crystal & space group & case & functional & remark & result \\
\hline
a-InGaZnO (In:Ga:Zn = 3:1:1) & - & Zn atom (bonded to 4 O; 2.77 Å from the defect) at an O vacancy (charge 0; the missing O was bonded to 1 In and 3 Zn; nearest metals In at 1.2 Å, Zn at 2.0 Å, Zn at 2.4 Å, Zn at 2.8 Å and Zn at 3.3 Å) & LAK on r2SCAN geometries & such values missed their lab check; a learned potential made the glass & ⁶⁷Zn quadrupolar coupling constant C_Q 27.0 MHz \\
a-InGaZnO (In:Ga:Zn = 5:1:3) & - & In atom (bonded to 5 O at 2.03 to 2.27 Å), undefected host, quenched structure no. 4 & r²SCAN & such values missed their lab check, which had only other elements; a learned potential made the glass & ¹¹⁵In NQCC (C_Q) -211 MHz; quadrupolar asymmetry 0.75 \\
B solute at the Rh(111)∥BLG coincidence-lattice interface & - & most stable interstitial site, one solute atom per 0.81 nm², matched at 13:16 surface cells, rotated by 13.9°, graphene strained by -1.6% and -1.6% & r2SCAN+rVV10 & not checked against measurements; an idealized interface, with no sites tried inside the graphene & solute segregation energy, referenced to an interstitial site in bulk Rh (negative values favour segregation) -0.49 eV \\
elementary step CH3C(C)C(CH)CH3* → CH3C(C)C(C)CH3* + H* on the Ru/Si-terminated (110) surface of RuSi in the CsCl structure type & - & - & optB88-vdW//rev-vdW-DF2 & not checked against measurements & surface reaction energy ΔE, each adsorbate in its own cell 0.02 eV \\
alpha-Al2O3 & R-3c & C on Al's site next to F on O's site, charge 0, C1 symmetry, local vibrational mode: the 2nd highest of 2 & HSE06 at r2SCAN's lattice & its lab check passed, but had no case like this; may lie within the host's longitudinal optical band & mode frequency (harmonic) 920 1/cm \\
free pair of neutral lithium and nitrogen atoms & - & lowest-energy electronic solution found, vs. two non-interacting atoms & scalar-relativistic Hartree-Fock & not checked against measurements & E_int at R = 0.05 Å 4507.0 eV; E_int at R = 0.07 Å 2909.7 eV; E_int at R = 0.1 Å 1777.3 eV; E_int at R = 0.125 Å 1279.1 eV; E_int at R = 0.15 Å 960.4 eV; E_int at R = 0.2 Å 581.4 eV \\
gas-phase reaction [W(NH2)5]2 → 2 W(NH2)5 & - & - & a collision-limit estimate on r2SCAN-D4//PBE0-D3(BJ) & not checked against measurements; a ground state's spin is unsure; at the collision or kT/h limit & log₁₀ of the upper-bound high-pressure-limit rate coefficient in s⁻¹ at 200 °C 13.0 \\
polar orthorhombic HfO2 (space group 29) with cation-site Sc at 6.25% and compensating O vacancies on 1.56% of the O sublattice & - & (001)-oriented film, ε = +1% (biaxial), one Hf30Sc2O63 special quasirandom structure, monodomain, x1 along the long cell axis, x3 along P referenced to fluorite & PBEsol & not checked against measurements & piezoelectric strain coefficient d33,f of a clamped thin film, normal to the film plane -4.05 pm/V \\
Cl adsorbed on clean NiAl(110), coverage 13.0 nm⁻² & - & reaction HCl(g) → Cl(surface) + 1/2 H2(g), in-plane supercell area: 0.92 nm2 & rev-vdW-DF2//r2SCAN+rVV10 & r2SCAN+rVV10 missed its lab check; a rebuilt layer, which a real surface needn't reach & ΔE_r averaged over coverage from 0 to this value -1.02 eV \\
α-quartz SiO2 & P3221 & interstitial H next to interstitial H, in its lowest form at each charge & HSE06 & not checked against measurements & relaxation volume in charge state 0 15.3 Å3; rate of change of formation energy with (001) in-plane biaxial tensile strain at charge 0 -57 meV/%; strain sensitivity of the defect formation energy under [100] uniaxial tensile stress, signed minimum over orientations (q = 0) -40 meV/%; strain sensitivity of the defect formation energy under [100] uniaxial tensile stress, signed maximum over orientations (q = 0) -21 meV/% \\
clean TiN(100) & - & surface Ti atom (bonded to 5 N, and to C of the adsorbate; 0.1 Å above the adsorbate-free surface's top heavy atom) beside intact adsorbed butanal, at a coverage of 0.86/nm² & r2SCAN on r2SCAN+rVV10 geometries & - & Bader charge on Ti in the ground state 1.89 e; atoms-in-molecules (AIM) charge on Ti with the core vacancy present and its charge counted 1.51 e \\
clean Ir(111) surface & - & C atom (bonded to O and 2 C, and to Ir of the surface; C-O 1.40 Å, C-C 1.44 to 1.52 Å, C-surface Ir 2.12 Å) of intact adsorbed hexafluoroacetylacetone (enol), at a coverage of 0.98/nm² & RPBE ΔSCF on r2SCAN+rVV10 geometries & not checked against measurements & core-level C 1s binding-energy shift (relative to C bonded to O and 2 C in gaseous Hhfac, 1.31, 1.36 and 1.52 Å from its heavy neighbours, after adding the adsorbate-free surface's work function) -2.67 eV \\
amorphous Ga2O3 (a-Ga2O3) & - & O atom (bonded to 3 Ga; 3.08 Å from the defect) at an O vacancy holding one H (charge +1; as H on metal; the missing O was bonded to 4 Ga; nearest metals Ga at 1.8 Å, Ga at 2.1 Å, Ga at 2.2 Å, Ga at 2.3 Å and Ga at 3.4 Å) & r²SCAN & such values missed their lab check; a learned potential made the glass & ¹⁷O C_Q 5.72 MHz; quadrupolar asymmetry 0.55 \\
β-Ga2O3 (C2/m) with Sn on 4.17% of the Ga sites (1.6×10²¹ cm⁻³) & - & periodic array of neutral dopants, site beside 6 O, at the undoped r2SCAN lattice, site symmetry m, no spin-orbit coupling & TASK on r2SCAN geometries & the same calculation in HSE06 missed its lab check & Burstein–Moss shift of the undoped host at the same electron concentration in the rigid-band approximation 1.293 eV; optical effective mass of the undoped host in the rigid-band approximation at the same electron concentration 0.492 mₑ; unscreened ħω_p (undoped host, rigid bands, same electron concentration) 2.11 eV \\
freestanding (001)-oriented tetragonal HfO2 (P42/nmc) thin film with a thickness of 6 cation layers & - & indexing cell: 3.6 × 3.6 × 5.2 Å, supercell: 1×2, surfaces: bare & HSE06 on r2SCAN+rVV10 geometries & not checked against measurements; it may have no barrier to the lower form; only metastable & surface energy per unit area (mean of both faces) 1.3 J m-2; total energy relative to the bulk m-phase (P21/c) 507.4 meV per cation; size of the vacuum-level shift from one face to the other 0.00 eV \\
bond scission of adsorbed Rh(CH2CHCHCH2) that gives Rh(CH2CHCHCH)* and H* on rhodium (111) & - & - & RPBE//rev-vdW-DF2 & - & energy barrier for the surface reaction from the adsorbed initial state 0.63 eV \\
O at a (20-21)[1-210] STGB in hcp Ru & - & interstitial segregant, 1.39 atoms/nm² of boundary & r²SCAN & - & min. O-Ru interatomic distance, d_min 2.07 angstrom; net atomic charge of the O solute from Bader analysis -1.04 e; grain boundary expansion relative to the clean boundary, measured along the boundary normal 0.08 angstrom \\
coincidence interface of Ru(0001) with O-terminated α-quartz SiO2(0001) & - & lattices matched 13:4 by surface cells, in-plane rotation 13.9°, SiO2 lattice strained to fit by -0.9% and -0.9% & r²SCAN & an idealized interface & lowest formation energy of an interfacial Ru vacancy (against bulk Ru) 0.48 eV; lowest formation energy of an interfacial Ru interstitial (against bulk Ru) 1.00 eV \\
surface monovacancy on (110)-oriented bcc Mo & - & surface reconstruction not considered & r²SCAN & not checked against measurements & Vineyard prefactor for hopping across [001] 130 THz; magnitude of the imaginary mode frequency at the saddle point for the hop across [001] 2.2 THz \\
Al (aluminum) & Fm-3m, No. 225 & cleavage through a sheet of Rh on Al sites in the (111) plane, Γ_Rh = 3.63 nm⁻² (1 per 4 primitive 2D cells), cell charge q = 0, cleaved between atomic planes spaced by 2.30 Å & RPBE on rescaled r2SCAN geometries & not checked against measurements & relaxed W_sep (total for the two surfaces) 1.572 J m-2 \\
a-GaZnO (Ga:Zn = 1:2) & - & O atom (bonded to 4 Zn; 3.72 Å from the defect) at an O vacancy holding one H (charge -1; as H on metal; the missing O was bonded to 1 Ga and 3 Zn; nearest metals Zn at 1.5 Å, Zn at 1.6 Å, Zn at 1.8 Å, Zn at 2.0 Å and Zn at 3.3 Å) & r²SCAN & not checked against measurements; a learned potential made the glass; metals trap two of the electrons, and in HSE06 such forms are almost never as stable as charge +1; without the cell's charged background, about 0.2 eV higher per unit of positive charge; with the core hole its sign may differ & O 1s binding energy shift in the initial-state approximation, relative to the O mean in the pristine film 0.13 eV; change in the atom's initial-state O 1s binding energy on introducing the defect -0.06 eV \\
thermal ALD of PtSi on Si-terminated PtSi(011) (axes b < a < c) from Pt(CH3)2(cod), then SiH4 & - & doses: 10 Pa for 2 s then 100 Pa for 10 s, with 5 s purges, cod: 1,5-cyclooctadiene & a mean-field microkinetic model on optB88-vdW//rev-vdW-DF2 (worse than guessing on published processes) & this model missed its lab check; growth from the precursor alone may be false; the model has no sink for the precursor's carbon, so any that stays limits growth; saturation is unsure, as dense layers rebuild the surface; no growth of PtSi, with solid SiC favoured; that may be false, as this functional puts deposition too far uphill & net per-cycle Pt growth at 100 °C 0.00 atoms/nm²; net per-cycle Si growth at 100 °C 0.00 atoms/nm² \\
RhAl (rhodium aluminide) & Pm-3m, No. 221 & free-standing 0.57 nm diameter [111] nanowire, wire stoichiometry Al5Rh5, 10 atoms in the 1D unit cell & RPBE on rescaled r2SCAN geometries & this method missed its lab check on elements' work functions; counted from a Fermi level inside its gap & work function Φ 4.34 eV \\
a-InGaO (In:Ga = 1:2) & - & O atom (bonded to 3 In and 1 Ga; 3.31 Å from the defect) at an O vacancy (charge +2; the missing O was bonded to 2 In and 1 Ga; nearest metals Ga at 2.1 Å, In at 2.4 Å, In at 2.7 Å, Ga at 3.0 Å and Ga at 3.4 Å) & r²SCAN & such values missed their lab check; a learned potential made the glass & ¹⁷O C_Q 2.99 MHz; quadrupolar asymmetry 0.72 \\
amorphous In-Ga oxide (In:Ga = 1:5) & - & Ga atom (with a share of the trapped electrons; neighbours O at 1.88, 1.92 and 2.02 Å; nearest metal Ga at 2.48 Å; 2.39 Å from the defect) at interstitial H (charge -1; as a hydroxyl; nearest metals Ga at 2.4 Å, Ga at 2.4 Å, In at 2.5 Å, In at 2.6 Å and Ga at 3.0 Å) & HSE06 on r2SCAN geometries & such values missed their lab check; a learned potential made the glass; metals trap two of the electrons, and in HSE06 such forms are almost never as stable as charge +1 & ⁷¹Ga quadrupolar coupling constant C_Q -24.9 MHz; quadrupolar asymmetry 0.85 \\
an isolated pair of neutral Rh and Bi atoms & - & lowest electronic state found, head-on collision, by centre-of-mass energy & scalar-relativistic r2SCAN & not checked against measurements; lacks spin-orbit coupling, which matters here & minimum internuclear distance at a collision energy of 1 eV 1.985 angstrom; minimum internuclear distance at a collision energy of 3 eV 1.900 angstrom; minimum internuclear distance at a collision energy of 10 eV 1.740 angstrom; minimum internuclear distance at a collision energy of 30 eV 1.537 angstrom; minimum internuclear distance at a collision energy of 100 eV 1.269 angstrom \\
splitting of CH2NH* into CH2* + NH* on the mixed aluminum/iridium-terminated IrAl(110) surface & - & - & RPBE//rev-vdW-DF2 & not checked against measurements & surface reaction energy ΔE, each adsorbate in its own cell 0.17 eV \\
bare TiN(100) versus amorphous Si3N4 with 4.3 NH2 and 4.3 NH per nm² & - & initial uptake of (2,4-dimethylpentadienyl)(ethylcyclopentadienyl)ruthenium after the inhibitor ethanol (100 Pa; a layer with a one-molecule gap in each cell wherever it stays), precursor at 10 Pa & transition-state theory on rev-vdW-DF2//r2SCAN+rVV10 (no better than guessing on published processes) & this method missed its lab check on sticking probabilities; first steps on ideal surfaces, not a film's selectivity; one patch of a glass that a learned potential made; the slab has a lower form; this approach missed its lab check on selectivity; uptake on Si3N4 is rough; uptake on TiN(100) is rough & base-10 logarithm of the TiN(100)-to-Si3N4 uptake rate ratio at 250 °C -29.7; base-10 logarithm of the TiN(100)-to-Si3N4 uptake rate ratio at 350 °C -25.9 \\
H interstitial in low-density amorphous InGaZnO4 (4.75 g/cm³) & - & site average & HSE06 (relaxed in HSE06) & a learned potential made the glass; not checked against measurements; some of its traps are shallow in r2SCAN, and may ionise in a larger cell & energy difference at charge -1 (hydroxyl next to two trapped electrons minus hydride) -0.59 eV \\
4H-silicon carbide & P63mc, No. 186 & interstitial Co atom & DD-RSH-CAM & - & distance between Co and its nearest neighbor C in the +2 charge state 2.06 angstrom; distance between Co and its nearest neighbor Si in the +1 charge state 2.13 angstrom; distance between Co and its nearest neighbor C in the -1 charge state 1.99 angstrom \\
monoclinic zirconium dioxide & - & C–Ta defect pair (C_{O}–Ta_{Zr}), charge -1, at a 4-fold site of O, C1 symmetry, local vibrational mode: the only one, mainly a stretch of Ta-C & r²SCAN & its lab check passed, but had no case like this & ¹²C→¹³C isotope shift of the harmonic frequency for the defect's C atom -28.0 1/cm \\
SiO2/GaN system (polar GaN orientations) & - & Si atom (bonded to 3 O at 1.61 to 1.65 Å and 1 Si at 2.42 Å; 1.4 Å from the defect's centre; 5.1 Å into the amorphous SiO2 from the interface at the Ga face (0001) of GaN) at an O vacancy (charge 0; 4.4 Å into the amorphous SiO2 from the interface at the Ga face (0001) of GaN) in a stack & r2SCAN ΔSCF on HSE06 geometries & atoms' shifts narrowly missed their lab check; one small model of the interface; the frozen core made Si's shifts 12% too large in test molecules & defect-induced shift in the Si 2p binding energy of the same atom -0.72 eV \\